Task: estimate the RPBE result for Co occupying Ti sites at the (011) twin plane in C54 TiSi2 (0.88 solute atoms per nm², with a the shortest axis and c the longest) (remark: not checked against measurements; the solute's site lies off the boundary plane).
Answer: segregation energy relative to the equivalent site in bulk TiSi2 (negative if bound), most stable site 0.03 eV